Relaxed structures from a DFT study of Nb on Re's site at the I2 stacking fault on (0001) in Re (P63/mmc)

They can include metastable forms and reference structures, such as a clean host or a free molecule. Learned potentials proposed many of the starting structures, and made any amorphous part.

A guest at one site (NbRe143), relaxed in r2SCAN:
144
Lattice="8.2762 -4.7783 0 0 9.5565 0 -1.3794 -0.7964 26.7764" pbc="T T T"
Re 6.895 -3.983 2.221
Re 2.756 -1.594 2.222
Re 5.515 -1.595 2.223
Re 1.377 0.795 2.232
Re 4.134 0.794 2.221
Re 6.894 0.795 2.22
Re -0.002 3.183 2.222
Re 2.755 3.183 2.221
Re 5.515 3.184 2.224
Re 1.376 5.573 2.223
Re 4.135 5.573 2.22
Re -0.002 7.963 2.221
Re 4.139 -2.388 4.447
Re 6.898 -2.388 4.442
Re 0 0 4.449
Re 2.761 0 4.449
Re 5.518 0.001 4.445
Re 1.381 2.391 4.449
Re 4.139 2.39 4.442
Re 6.899 2.39 4.446
Re 0.001 4.779 4.447
Re 2.76 4.779 4.445
Re 5.519 4.779 4.446
Re 1.381 7.168 4.442
Re 6.891 -3.983 6.692
Re 2.758 -1.597 6.692
Re 5.517 -1.596 6.674
Re 1.378 0.795 6.683
Re 4.139 0.795 6.692
Re 6.894 0.795 6.666
Re -0.004 3.187 6.692
Re 2.758 3.187 6.692
Re 5.513 3.183 6.673
Re 1.376 5.576 6.674
Re 4.135 5.573 6.666
Re -0.004 7.96 6.692
Re 4.163 -2.392 8.899
Re 6.923 -2.402 8.917
Re -0.014 -0.008 8.861
Re 2.775 -0.008 8.861
Re 5.535 -0.016 8.898
Re 1.381 2.407 8.861
Re 4.116 2.376 8.915
Re 6.876 2.386 8.899
Re 0.01 4.801 8.899
Re 2.754 4.801 8.898
Re 5.504 4.762 8.899
Re 1.381 7.196 8.917
Re 6.831 -3.971 11.149
Re 2.78 -1.654 11.148
Re 4.202 0.808 11.148
Re -0.042 3.234 11.148
Re 2.8 3.235 11.148
Re -0.023 7.902 11.149
Re 5.511 -1.59 11.16
Nb 1.378 0.796 11.212
Re 6.897 0.795 11.156
Re 5.522 3.188 11.16
Re 1.379 5.567 11.16
Re 4.137 5.575 11.156
Re 4.094 -0.77 13.349
Re 1.38 3.93 13.349
Re 6.944 4.009 13.348
Re 5.491 -3.165 13.389
Re 6.867 -0.785 13.389
Re 5.544 1.613 13.389
Re 4.169 3.994 13.389
Re 0.004 6.338 13.389
Re 2.754 6.34 13.389
Re 1.381 -0.851 13.458
Re -0.046 1.621 13.458
Re 2.806 1.62 13.458
Re 4.136 -2.386 15.625
Re 6.893 -2.39 15.629
Re -0.001 -0.001 15.643
Re 2.754 0 15.643
Re 5.511 -0.004 15.626
Re 1.377 2.385 15.643
Re 4.137 2.389 15.629
Re 6.894 2.393 15.626
Re 0.002 4.775 15.625
Re 2.752 4.774 15.626
Re 5.519 4.774 15.626
Re 1.377 7.165 15.629
Re 5.518 -3.186 17.852
Re 1.382 -0.797 17.859
Re 4.145 -0.798 17.866
Re 6.9 -0.792 17.852
Re 0.001 1.595 17.859
Re 2.764 1.596 17.86
Re 5.521 1.592 17.853
Re 1.382 3.989 17.866
Re 4.14 3.986 17.853
Re 6.895 3.981 17.866
Re 0 6.372 17.852
Re 2.764 6.372 17.852
Re 4.135 -2.39 20.08
Re 6.893 -2.389 20.083
Re 0 0 20.083
Re 2.757 0 20.08
Re 5.516 0.001 20.08
Re 1.379 2.387 20.08
Re 4.141 2.391 20.085
Re 6.897 2.388 20.08
Re -0.002 4.776 20.08
Re 2.758 4.777 20.08
Re 5.517 4.779 20.08
Re 1.378 7.163 20.083
Re 5.52 -3.184 22.313
Re 1.383 -0.795 22.315
Re 4.142 -0.795 22.311
Re 6.9 -0.795 22.314
Re 0.003 1.595 22.315
Re 2.762 1.595 22.314
Re 5.521 1.594 22.314
Re 1.383 3.984 22.311
Re 4.141 3.984 22.314
Re 6.899 3.983 22.311
Re 0.003 6.373 22.313
Re 2.761 6.373 22.314
Re 4.135 -2.39 24.538
Re 6.895 -2.391 24.54
Re -0.002 -0.001 24.539
Re 2.756 -0.001 24.542
Re 5.515 -0.002 24.539
Re 1.377 2.387 24.542
Re 4.136 2.388 24.537
Re 6.895 2.388 24.542
Re -0.003 4.776 24.538
Re 2.756 4.777 24.539
Re 5.515 4.777 24.542
Re 1.376 7.167 24.54
Re 2.761 -3.183 26.768
Re 5.519 -3.183 26.77
Re -1.376 -0.794 26.764
Re 1.381 -0.794 26.763
Re 4.141 -0.794 26.769
Re 0.003 1.593 26.763
Re 2.762 1.595 26.77
Re 5.52 1.594 26.768
Re -1.376 3.983 26.768
Re 1.383 3.983 26.769
Re 4.141 3.984 26.768
Re 0.003 6.372 26.77

A guest at one site (NbRe143), relaxed in r2SCAN:
144
Lattice="8.2762 -4.7783 0 0 9.5565 0 -1.3794 -0.7964 26.7764" pbc="T T T"
Re 0.003 0.002 0.004
Re 6.891 -3.983 2.217
Re 2.755 -1.594 2.207
Re 5.514 -1.595 2.216
Re 1.379 0.796 2.216
Re 4.136 0.795 2.217
Re 6.893 0.794 2.216
Re -0.003 3.183 2.207
Re 2.756 3.184 2.217
Re 5.514 3.184 2.207
Re 1.376 5.572 2.216
Re 4.134 5.573 2.216
Re -0.004 7.959 2.217
Re 4.137 -2.386 4.445
Re 0.001 0.001 4.434
Re 5.519 0.001 4.444
Re 4.142 2.392 4.446
Re 0.002 4.775 4.445
Re 2.76 4.779 4.444
Re 6.898 -2.385 4.456
Re 2.763 -0.001 4.457
Re 1.381 2.393 4.457
Re 6.896 2.388 4.457
Re 5.516 4.778 4.457
Re 1.383 7.166 4.456
Re 6.88 -3.974 6.619
Re 1.393 0.804 6.619
Re -0.002 7.945 6.619
Re 2.739 -1.584 6.704
Re 5.499 -1.593 6.676
Re 4.146 0.808 6.675
Re 6.9 0.78 6.675
Re -0.002 3.164 6.704
Re 2.773 3.187 6.675
Re 5.533 3.194 6.703
Re 1.37 5.559 6.676
Re 4.126 5.586 6.675
Re 4.145 -2.39 8.911
Re 6.878 -2.355 8.907
Re 2.802 0.004 8.908
Re 5.521 0.002 8.909
Re 1.404 2.425 8.908
Re 4.137 2.389 8.912
Re 6.883 2.357 8.907
Re 0.003 4.784 8.911
Re 2.762 4.781 8.909
Re 5.482 4.782 8.907
Re 1.4 7.134 8.907
Nb 0.005 0.003 8.96
Re 2.72 -1.57 11.131
Re 0 3.141 11.131
Re 5.557 3.208 11.13
Re 6.858 -3.959 11.237
Re 5.495 -1.588 11.161
Re 1.42 0.82 11.237
Re 4.156 0.813 11.161
Re 6.902 0.773 11.161
Re 2.782 3.192 11.161
Re 1.373 5.553 11.161
Re 4.12 5.59 11.161
Re 0 7.919 11.237
Re 5.511 -3.182 13.388
Re 1.383 -0.798 13.411
Re 4.134 -0.797 13.376
Re 6.902 -0.8 13.375
Re 0.001 1.596 13.411
Re 2.766 1.597 13.387
Re 5.52 1.598 13.376
Re 1.377 3.978 13.376
Re 4.144 3.981 13.376
Re 6.894 3.98 13.409
Re 0 6.364 13.388
Re 2.758 6.377 13.375
Re 4.135 -2.39 15.638
Re 6.892 -2.387 15.637
Re -0.003 -0.002 15.643
Re 2.76 -0.001 15.636
Re 5.515 -0.001 15.631
Re 1.379 2.39 15.636
Re 4.136 2.388 15.638
Re 6.893 2.385 15.635
Re -0.002 4.776 15.638
Re 2.757 4.777 15.631
Re 5.512 4.777 15.635
Re 1.379 7.162 15.637
Re 5.521 -3.185 17.849
Re 4.142 -0.796 17.848
Re 5.518 1.593 17.848
Re 1.382 3.985 17.848
Re 4.139 3.982 17.848
Re 0.002 6.373 17.849
Re 1.383 -0.796 17.852
Re 6.899 -0.793 17.851
Re 0.002 1.595 17.852
Re 2.76 1.593 17.852
Re 6.898 3.983 17.856
Re 2.763 6.371 17.851
Re 4.136 -2.39 20.082
Re 6.895 -2.391 20.082
Re -0.002 -0.001 20.081
Re 2.757 -0.002 20.083
Re 5.515 -0.001 20.084
Re 1.377 2.389 20.083
Re 4.137 2.388 20.081
Re 6.894 2.387 20.083
Re -0.002 4.777 20.082
Re 2.757 4.777 20.084
Re 5.514 4.777 20.083
Re 1.377 7.166 20.082
Re 5.521 -3.185 22.311
Re 1.382 -0.795 22.312
Re 4.141 -0.796 22.31
Re 6.9 -0.795 22.306
Re 0.003 1.594 22.312
Re 2.76 1.594 22.306
Re 5.519 1.594 22.312
Re 1.381 3.984 22.31
Re 4.14 3.982 22.312
Re 6.899 3.983 22.306
Re 0.002 6.374 22.311
Re 2.762 6.373 22.306
Re 4.135 -2.392 24.538
Re 6.894 -2.389 24.539
Re -0.004 -0.002 24.532
Re 2.756 -0.002 24.536
Re 5.514 -0.002 24.537
Re 1.376 2.387 24.536
Re 4.133 2.386 24.541
Re 6.893 2.388 24.531
Re -0.004 4.777 24.538
Re 2.755 4.777 24.537
Re 5.514 4.776 24.531
Re 1.378 7.165 24.539
Re 2.762 -3.185 26.77
Re 5.52 -3.184 26.765
Re 1.382 -0.795 26.766
Re 4.141 -0.795 26.764
Re 0.002 1.595 26.766
Re 2.76 1.594 26.77
Re 5.52 1.595 26.765
Re -1.377 3.984 26.77
Re 1.382 3.983 26.764
Re 4.141 3.983 26.765
Re 0.003 6.373 26.765

A guest at one site (NbRe143), relaxed in r2SCAN:
144
Lattice="8.2762 -4.7783 0 0 9.5565 0 -1.3794 -0.7964 26.7764" pbc="T T T"
Re 6.889 -3.983 2.22
Re 2.757 -1.598 2.22
Re 5.518 -1.597 2.222
Re 1.376 0.795 2.21
Re 4.14 0.795 2.22
Re 6.894 0.794 2.211
Re -0.006 3.187 2.22
Re 2.758 3.188 2.22
Re 5.511 3.182 2.223
Re 1.376 5.577 2.222
Re 4.135 5.573 2.211
Re -0.005 7.958 2.22
Re 4.157 -2.393 4.446
Re -0.02 -0.012 4.381
Re 2.782 -0.01 4.382
Re 5.533 -0.012 4.446
Re 1.382 2.414 4.382
Re 6.88 2.385 4.445
Re 0.006 4.797 4.446
Re 2.756 4.797 4.446
Re 5.505 4.766 4.445
Re 6.921 -2.402 4.478
Re 4.117 2.377 4.476
Re 1.38 7.195 4.478
Re 6.851 -3.986 6.691
Re 2.78 -1.629 6.693
Re 5.515 -1.594 6.691
Nb 1.373 0.793 6.655
Re 4.176 0.792 6.692
Re 6.894 0.794 6.692
Re -0.02 3.222 6.693
Re 2.774 3.22 6.692
Re 5.515 3.184 6.691
Re 1.377 5.573 6.691
Re 4.135 5.573 6.692
Re -0.026 7.926 6.691
Re 4.153 -2.388 8.918
Re 6.919 -2.399 8.897
Re 5.528 -0.008 8.918
Re 4.121 2.379 8.898
Re 6.887 2.39 8.919
Re 0.008 4.79 8.918
Re 2.757 4.791 8.918
Re 5.513 4.77 8.919
Re 1.382 7.192 8.897
Re -0.006 -0.004 8.973
Re 2.771 -0.003 8.974
Re 1.383 2.401 8.974
Re 6.894 -3.983 11.164
Re 2.76 -1.595 11.163
Re 5.522 -1.596 11.165
Re 1.38 0.797 11.186
Re 4.141 0.795 11.164
Re 6.897 0.796 11.169
Re -0.001 3.188 11.163
Re 2.76 3.189 11.164
Re 5.513 3.183 11.164
Re 1.379 5.58 11.165
Re 4.138 5.575 11.169
Re -0.002 7.962 11.164
Re 5.516 -3.184 13.389
Re 1.38 -0.799 13.389
Re 4.139 -0.797 13.384
Re 6.895 -0.794 13.388
Re -0.002 1.595 13.389
Re 2.762 1.595 13.39
Re 5.521 1.594 13.387
Re 1.38 3.983 13.384
Re 4.14 3.984 13.387
Re 6.897 3.982 13.384
Re 0 6.369 13.389
Re 2.76 6.368 13.388
Re 4.135 -2.39 15.631
Re 6.893 -2.389 15.635
Re -0.003 -0.001 15.632
Re 2.757 -0.001 15.632
Re 5.515 -0.001 15.632
Re 1.377 2.388 15.632
Re 4.138 2.389 15.635
Re 6.895 2.388 15.632
Re -0.002 4.776 15.631
Re 2.757 4.777 15.632
Re 5.516 4.778 15.632
Re 1.377 7.165 15.635
Re 5.519 -3.184 17.846
Re 1.382 -0.795 17.849
Re 4.14 -0.795 17.849
Re 6.899 -0.795 17.847
Re 0.002 1.594 17.849
Re 2.761 1.594 17.847
Re 5.52 1.594 17.847
Re 1.381 3.983 17.849
Re 4.141 3.983 17.847
Re 6.899 3.983 17.85
Re 0.002 6.372 17.846
Re 2.761 6.372 17.847
Re 4.137 -2.39 20.082
Re 6.895 -2.391 20.081
Re -0.002 -0.001 20.082
Re 2.757 -0.001 20.081
Re 5.516 -0.001 20.08
Re 1.378 2.388 20.081
Re 4.137 2.388 20.081
Re 6.895 2.388 20.081
Re -0.002 4.778 20.082
Re 2.757 4.778 20.08
Re 5.516 4.777 20.081
Re 1.377 7.167 20.081
Re 5.52 -3.184 22.308
Re 1.382 -0.795 22.3
Re 4.141 -0.794 22.303
Re 6.899 -0.796 22.304
Re 0.003 1.594 22.3
Re 2.762 1.595 22.307
Re 5.521 1.594 22.304
Re 1.383 3.983 22.303
Re 4.141 3.984 22.304
Re 6.9 3.984 22.299
Re 0.002 6.372 22.308
Re 2.76 6.373 22.304
Re 4.134 -2.39 24.535
Re 6.893 -2.391 24.539
Re -0.003 -0.002 24.541
Re 2.756 -0.001 24.538
Re 5.514 -0.002 24.537
Re 1.377 2.387 24.538
Re 4.137 2.388 24.536
Re 6.895 2.387 24.539
Re -0.003 4.775 24.535
Re 2.755 4.777 24.537
Re 5.515 4.777 24.539
Re 1.376 7.165 24.539
Re 2.764 -3.184 26.761
Re 5.52 -3.184 26.752
Re -1.378 -0.796 26.764
Re 1.384 -0.795 26.764
Re 4.142 -0.797 26.759
Re 0.003 1.596 26.764
Re 2.762 1.594 26.752
Re 5.517 1.594 26.76
Re -1.376 3.986 26.761
Re 1.381 3.986 26.759
Re 4.139 3.981 26.76
Re 0.003 6.372 26.752

A guest at one site (NbRe143), relaxed in r2SCAN:
144
Lattice="8.2762 -4.7783 0 0 9.5565 0 -1.3794 -0.7964 26.7764" pbc="T T T"
Re 6.922 -2.401 0.015
Re 4.122 2.38 0.011
Re 1.382 7.195 0.015
Re 6.85 -3.989 2.228
Re 2.78 -1.627 2.228
Re 5.514 -1.594 2.226
Nb 1.37 0.791 2.217
Re 4.173 0.79 2.228
Re 6.894 0.794 2.228
Re -0.019 3.221 2.228
Re 2.771 3.219 2.228
Re 5.513 3.183 2.226
Re 1.377 5.572 2.226
Re 4.134 5.573 2.228
Re -0.029 7.927 2.228
Re 6.918 -2.401 4.438
Re 4.12 2.379 4.44
Re 1.38 7.192 4.438
Re 4.155 -2.391 4.466
Re -0.016 -0.009 4.528
Re 2.776 -0.007 4.527
Re 5.53 -0.013 4.465
Re 1.382 2.408 4.527
Re 6.881 2.386 4.466
Re 0.006 4.794 4.466
Re 2.754 4.795 4.465
Re 5.506 4.766 4.466
Re 6.891 -3.984 6.693
Re 2.758 -1.597 6.693
Re 5.519 -1.596 6.7
Re 1.377 0.795 6.711
Re 4.139 0.794 6.693
Re 6.895 0.795 6.704
Re -0.005 3.187 6.693
Re 2.757 3.187 6.693
Re 5.511 3.182 6.699
Re 1.377 5.578 6.7
Re 4.136 5.574 6.704
Re -0.004 7.959 6.693
Re 4.142 -2.388 8.918
Re 6.901 -2.388 8.925
Re -0.001 0 8.918
Re 2.763 0 8.919
Re 5.521 -0.001 8.918
Re 1.382 2.393 8.919
Re 4.14 2.39 8.925
Re 6.897 2.39 8.918
Re 0.003 4.781 8.918
Re 2.76 4.781 8.918
Re 5.519 4.778 8.918
Re 1.382 7.171 8.925
Re 6.896 -3.982 11.162
Re 2.759 -1.593 11.163
Re 5.517 -1.592 11.16
Re 1.379 0.796 11.156
Re 4.138 0.797 11.162
Re 6.897 0.796 11.164
Re -0.001 3.186 11.163
Re 2.759 3.185 11.162
Re 5.518 3.186 11.161
Re 1.379 5.574 11.16
Re 4.138 5.575 11.164
Re 0 7.964 11.162
Re 5.518 -3.185 13.379
Re 1.38 -0.796 13.382
Re 4.139 -0.796 13.381
Re 6.897 -0.797 13.381
Re 0.001 1.593 13.382
Re 2.76 1.593 13.381
Re 5.518 1.593 13.38
Re 1.38 3.983 13.381
Re 4.138 3.982 13.38
Re 6.897 3.982 13.381
Re 0.001 6.371 13.379
Re 2.759 6.372 13.381
Re 4.136 -2.39 15.628
Re 6.895 -2.391 15.627
Re -0.002 -0.001 15.629
Re 2.757 -0.001 15.628
Re 5.516 -0.001 15.627
Re 1.377 2.388 15.628
Re 4.136 2.388 15.628
Re 6.895 2.388 15.628
Re -0.002 4.777 15.628
Re 2.757 4.778 15.627
Re 5.516 4.777 15.628
Re 1.377 7.167 15.627
Re 5.52 -3.184 17.845
Re 1.382 -0.794 17.837
Re 4.141 -0.794 17.841
Re 6.899 -0.796 17.84
Re 0.003 1.594 17.837
Re 2.762 1.595 17.844
Re 5.521 1.594 17.841
Re 1.382 3.983 17.841
Re 4.14 3.984 17.841
Re 6.9 3.983 17.836
Re 0.003 6.372 17.845
Re 2.761 6.373 17.84
Re 4.135 -2.389 20.075
Re 6.895 -2.39 20.077
Re -0.001 -0.001 20.081
Re 2.757 0 20.076
Re 5.517 -0.001 20.075
Re 1.379 2.388 20.076
Re 4.139 2.389 20.075
Re 6.896 2.389 20.077
Re -0.001 4.776 20.075
Re 2.758 4.778 20.075
Re 5.517 4.778 20.077
Re 1.377 7.166 20.077
Re 5.521 -3.183 22.288
Re 1.384 -0.795 22.301
Re 4.142 -0.797 22.298
Re 6.901 -0.793 22.299
Re 0.004 1.596 22.301
Re 2.763 1.595 22.289
Re 5.519 1.594 22.298
Re 1.381 3.986 22.298
Re 4.14 3.982 22.298
Re 6.898 3.983 22.301
Re 0.004 6.373 22.288
Re 2.764 6.373 22.299
Re 4.139 -2.392 24.536
Re 6.891 -2.388 24.536
Re -0.002 -0.001 24.524
Re 2.76 -0.001 24.536
Re 5.516 -0.002 24.527
Re 1.379 2.391 24.536
Re 4.132 2.386 24.536
Re 6.893 2.384 24.536
Re -0.002 4.78 24.536
Re 2.756 4.778 24.527
Re 5.511 4.777 24.536
Re 1.377 7.162 24.536
Re 1.402 -0.803 26.697
Re 0.005 1.616 26.697
Re 6.879 3.972 26.696
Re 2.778 -3.188 26.759
Re 4.154 -0.808 26.76
Re 5.503 1.589 26.759
Re -1.372 3.999 26.759
Re 1.377 4.001 26.76
Re 4.128 3.971 26.759

A guest at one site (NbRe143), relaxed in r2SCAN:
144
Lattice="8.2762 -4.7783 0 0 9.5565 0 -1.3794 -0.7964 26.7764" pbc="T T T"
Nb 0.011 0.006 0
Re 2.734 -1.582 2.204
Re 5.499 -1.591 2.238
Re 4.149 0.807 2.238
Re 6.899 0.777 2.237
Re -0.003 3.159 2.204
Re 2.773 3.189 2.238
Re 5.533 3.195 2.21
Re 1.372 5.557 2.238
Re 4.123 5.586 2.237
Re 6.875 -3.975 2.299
Re 1.397 0.806 2.302
Re -0.005 7.941 2.299
Re 4.136 -2.387 4.461
Re 6.898 -2.385 4.461
Re 0.001 0 4.472
Re 2.764 0 4.46
Re 5.518 0 4.47
Re 1.382 2.394 4.46
Re 4.143 2.392 4.461
Re 6.896 2.386 4.46
Re 0.001 4.775 4.461
Re 2.759 4.779 4.47
Re 5.514 4.778 4.46
Re 1.384 7.166 4.461
Re 6.893 -3.983 6.697
Re 2.756 -1.595 6.711
Re 5.513 -1.594 6.699
Re 1.378 0.796 6.696
Re 4.136 0.796 6.7
Re 6.895 0.793 6.7
Re -0.003 3.184 6.711
Re 2.758 3.184 6.7
Re 5.514 3.183 6.709
Re 1.376 5.571 6.699
Re 4.135 5.575 6.7
Re -0.003 7.96 6.697
Re 4.141 -2.389 8.914
Re 6.899 -2.388 8.912
Re 0.002 0.001 8.907
Re 2.76 0.001 8.912
Re 5.519 0.001 8.914
Re 1.381 2.39 8.912
Re 4.139 2.389 8.914
Re 6.898 2.39 8.912
Re 0.002 4.781 8.914
Re 2.76 4.779 8.914
Re 5.519 4.779 8.912
Re 1.382 7.169 8.912
Re 6.897 -3.983 11.165
Re 2.759 -1.593 11.158
Re 5.518 -1.594 11.163
Re 1.379 0.796 11.165
Re 4.137 0.795 11.162
Re 6.896 0.797 11.163
Re 0 3.186 11.158
Re 2.757 3.186 11.162
Re 5.516 3.184 11.158
Re 1.378 5.576 11.163
Re 4.138 5.574 11.163
Re -0.001 7.964 11.165
Re 5.519 -3.187 13.379
Re 1.379 -0.796 13.379
Re 4.138 -0.797 13.378
Re 6.898 -0.796 13.378
Re 0 1.592 13.379
Re 2.759 1.593 13.378
Re 5.518 1.593 13.379
Re 1.379 3.983 13.378
Re 4.139 3.982 13.379
Re 6.897 3.982 13.377
Re -0.001 6.373 13.379
Re 2.759 6.372 13.378
Re 4.137 -2.391 15.623
Re 6.894 -2.39 15.626
Re -0.003 -0.002 15.618
Re 2.756 -0.002 15.623
Re 5.515 -0.001 15.623
Re 1.376 2.388 15.623
Re 4.134 2.387 15.625
Re 6.894 2.388 15.619
Re -0.002 4.778 15.623
Re 2.757 4.777 15.623
Re 5.515 4.776 15.619
Re 1.377 7.166 15.626
Re 5.521 -3.184 17.841
Re 1.382 -0.796 17.842
Re 4.141 -0.795 17.839
Re 6.899 -0.793 17.841
Re 0.002 1.595 17.842
Re 2.76 1.593 17.84
Re 5.519 1.595 17.841
Re 1.382 3.983 17.839
Re 4.14 3.982 17.841
Re 6.9 3.983 17.849
Re 0.003 6.373 17.841
Re 2.763 6.371 17.841
Re 4.135 -2.39 20.071
Re 6.895 -2.391 20.062
Re 0.001 0.001 20.072
Re 2.758 0.001 20.07
Re 5.517 -0.003 20.07
Re 1.38 2.389 20.07
Re 4.136 2.388 20.062
Re 6.895 2.386 20.071
Re -0.002 4.776 20.071
Re 2.756 4.779 20.07
Re 5.514 4.778 20.071
Re 1.377 7.167 20.062
Re 5.52 -3.18 22.304
Re 1.386 -0.796 22.304
Re 4.14 -0.795 22.295
Re 6.899 -0.798 22.3
Re 0.004 1.598 22.304
Re 2.765 1.596 22.3
Re 5.518 1.592 22.304
Re 1.382 3.983 22.295
Re 4.137 3.983 22.304
Re 6.899 3.983 22.289
Re 0.006 6.37 22.304
Re 2.758 6.374 22.3
Re 4.119 -2.388 24.53
Re 0.017 0.01 24.467
Re 2.769 0.011 24.53
Re 5.521 -0.019 24.532
Re 1.394 2.392 24.53
Re 6.892 2.368 24.469
Re -0.008 4.761 24.53
Re 2.744 4.79 24.532
Re 5.497 4.784 24.469
Re 6.895 -2.416 24.561
Re 4.154 2.399 24.557
Re 1.355 7.179 24.561
Re 2.763 -3.186 26.771
Re 5.497 -3.151 26.769
Re 1.426 -0.79 26.77
Re 4.141 -0.795 26.769
Re 0.029 1.63 26.77
Re 2.763 1.595 26.771
Re 5.506 1.561 26.769
Re -1.377 3.986 26.771
Re 1.382 3.984 26.769
Re 4.105 3.988 26.769
Re 0.019 6.336 26.769
